Calculated properties

Q: What does PBE+D3(BJ) give for Au2 Bi1 In6 in No. 164?
A: The average DOS within approximately ±0.4 eV of the Fermi level is 0.380 states/eV per atom.

Q: What does PBEsol give for Co3 O7 P1 in No. 160 (constrained to the Fe3PO7 lattice)?
A: The average DOS within approximately ±0.4 eV of the Fermi level is 0.878 states/eV per atom, the spin polarisation of the electronic states near the Fermi level is -43.95 % and the largest atomic spin magnetic moment is 2.824 μ_B.

Q: What does GFN1-xTB (tight binding) give for Mo2 Pt1 S8 Ti1 in No. 156 (biaxially strained by -1% in the (0001) plane) (remark: doubtful: it relaxed to a cell whose proportions differ from the given one's by over 8%)?
A: The average DOS within approximately ±0.4 eV of the Fermi level is 0.514 states/eV per atom, the strain energy E_s is 1.655 meV per atom and the average of the two in-plane principal stresses (tension taken as positive) is -1.429 GPa.

Q: What does PBEsol give for Y10Ge3Si3 in P-62m (-0.75% uniaxial strain along [0001]) (remark: doubtful: the average over energy may be far from the value at the Fermi level itself, and can even change the other way)?
A: The average DOS within approximately ±0.4 eV of the Fermi level is 0.664 states/eV per atom.

Task: estimate the PW91 result for Co2Cu in P-3m1.
Answer: average DOS within approximately ±0.4 eV of the Fermi level 0.891 states/eV per atom, spin polarisation of the electronic states near the Fermi level -52.25 % and largest atomic spin magnetic moment 1.637 μ_B

Task: estimate the PBEsol result for Hf1 O7 Sr3 V1 in No. 107.
Answer: average DOS within approximately ±0.4 eV of the Fermi level 0.221 states/eV per atom, spin polarisation of the electronic states near the Fermi level 71.62 % and largest atomic spin magnetic moment 0.651 μ_B

Q: What does PBEsol give for ordered Ta0.5Nb0.5N in No. 174 (+2.25% [11-20]/[1-100] shear strain)?
A: The average DOS within approximately ±0.4 eV of the Fermi level is 0.129 states/eV per atom, the strain energy E_s is 2.800 meV per atom and the shear component of the stress tensor is 3.535 GPa.

Task: estimate the AM05 result for Cs1 Se6 Te2 in No. 166.
Answer: average DOS within approximately ±0.4 eV of the Fermi level 0.504 states/eV per atom